Within r2SCAN on HSE06 geometries, an Os substitutional on Si in 4H-SiC [P63mc] (4H polytype, charge +1, spin 1/2, on the quasi-cubic site of Si, about Cs symmetry, nucleus: C with 3 Si at 1.90 to 1.91 Å and 1 Os at 1.98 Å, 1.98 Å from the atom with the most spin, mean of 3 alike) is found to have an atomic spin population (Voronoi partitioning) of 0.036 electrons.